DFT results

With r2SCAN+rVV10, we obtain for La3Sb2Te (P-3m1) a bulk modulus of 58 GPa.
Calculations on IrFe3Sr4Si4 (Pm, #6) with r2SCAN+rVV10 yield a states at the Fermi level per eV per atom of its element (Sr 4d) of 0.36, a states at the Fermi level per eV per atom of its element (Fe 3d) of 0.62, a states at the Fermi level per eV per atom of its element (Ir 5d) of 0.30 and a states at the Fermi level per eV per atom of its element (Si 3p) of 0.18.
With DFT-r2SCAN, we obtain for tetragonal titanium beryllide a states at the Fermi level per eV per atom of its element (Ti 3d) of 0.90.
Calculations on La4As2PTe (P2/m, #10) with r2SCAN+rVV10 yield a width of hyperbolic range of 0.00 eV and a mean interband ε2 from 800 to 2500 nm of 0.90.
With r2SCAN+rVV10, we obtain for C2O2N2Br2 (P212121, #19) an energy above hull of 750 meV/atom, a cohesive energy of 3.99 eV/atom and a density of 2.82 g/cm³.
With DFT-r2SCAN, we obtain for La3Si5 (P-62c, #190) a formation energy of -0.75 eV/atom.
With DFT-r2SCAN, we obtain for SnTiHfC (P-6m2, #187) a states at the Fermi level per eV per atom of its element (Hf 5d) of 0.49, a states at the Fermi level per eV per atom of its element (Ti 3d) of 0.78, a states at the Fermi level per eV per atom of its element (Sn 5s) of 0.022, a states at the Fermi level per eV per atom of its element (Sn 5p) of 0.21 and a states at the Fermi level per eV per atom of its element (C 2p) of 0.057.
With DFT-r2SCAN, we obtain for V3Sr5O13 (P63/m, #176) a field gradient Vzz (V) of -2.25 ×10²¹ V/m², a field gradient's asymmetry (V) of 0.10, a quadrupole coupling size (V) of 2.83 MHz and a highest NQR line (V) of 0.606 MHz.
With r2SCAN shifted to the HSE06 gap, we obtain for Al12Zn4Ca14O35 (F23, #196) a refractive index at long wavelengths of 3.24, an electronic permittivity of 10.5, a refractive index at 589 nm of 1.52, an onset of direct absorption at 1 per μm of 0.60 eV, a computed onset above band gap of 0.20 eV and an onset of direct absorption at 10 per μm of 0.60 eV.
With DFT-r2SCAN, we obtain for FrCuAlF6 (Imma) an electron mass (along a) of 7.4 m_e.
Calculations on AgCe2P2N (C2/m, #12) with DFT-r2SCAN yield a formation energy of -1.23 eV/atom.
Calculations on Ag5CsF8 (C2/m, #12) with DFT-r2SCAN yield a mean Bader charge (Cs) of 0.92 e, a mean Bader charge (Ag) of 0.96 e and a mean Bader charge (F) of -0.71 e.